First-principles data

[HSE06@PBE] monoclinic ordered Ge₁.₅Si₁.₅N₄ [Pm, monoclinic]: calculated min. direct gap = 4.512 eV
[GLLB-SC] WMoO6 [Amm2], +3% biaxial strain in the (001) plane: calculated min. direct gap = 1.930 eV